DFT results

Crystal; System; Method; Remark; Initial-state part of the Si 2p3/2 shift (relative to Si bonded to 3 H and Si in gaseous Si2H6) [eV]
bare (0001)-oriented slab of hexagonal La2O3; "Si atom (in SiH3; bonded to 3 H, and to O of the surface) of reacted Si2H6 (split into SiH3 (on O) and SiH3 (on La)), adsorbate coverage of 0.83 per nm²"; r2SCAN ΔSCF on r2SCAN+rVV10 geometries; "not checked against measurements; other products may be lower"; 0.21